DFT results

1. trigonal Sn<sub>3</sub>In<sub>3</sub>Au<sub>3</sub>Pd [P3m1, no. 156], neutral Au antisite on the In site (AuIn) (next to 4 Au, 3 In and 3 Sn), 30 atoms/cell: PBEsol average DOS within approximately ±0.4 eV of the Fermi level 0.339 states/eV per atom
2. MgY2Ga2 [P4/mbm], neutral Mg vacancy, 30-atom cell: r2SCAN average DOS within approximately ±0.4 eV of the Fermi level 0.690 states/eV per atom
3. orthorhombic Mo<sub>2</sub>TiGe<sub>6</sub> [C222, no. 21], neutral Ge vacancy (VGe) (next to 5 Ge, 2 Mo and 3 Ti), 36 atoms/cell: LDA average DOS within approximately ±0.4 eV of the Fermi level 0.427 states/eV per atom
4. β-MoB [Cmcm]: r²SCAN+SOC average DOS within approximately ±0.4 eV of the Fermi level 0.412 states/eV per atom
5. V3SiC [Pnma], neutral C vacancy, 40-atom cell: MS-B86bl average DOS within approximately ±0.4 eV of the Fermi level 0.612 states/eV per atom
6. trigonal TiWSiC<sub>3</sub> [P3m1, no. 156], Ge atom occupying a C lattice site (GeC) (next to 1 Ti and 3 W), sublattice concentration 1/12: LDA average DOS within approximately ±0.4 eV of the Fermi level 0.339 states/eV per atom
7. monoclinic PdVTi<sub>3</sub>Si<sub>3</sub> [Pm, no. 6], neutral vanadium antisite on the Pd site, 32 atoms/cell: HSE06 average DOS within approximately ±0.4 eV of the Fermi level 0.486 states/eV per atom
8. monoclinic Pt<sub>4</sub>S<sub>2</sub>Se<sub>3</sub>Te<sub>3</sub> [Pm, no. 6], I atom occupying a Te lattice site (ITe) (site 2 of 3), 16.7% I substitution: HISS average DOS within approximately ±0.4 eV of the Fermi level 0.229 states/eV per atom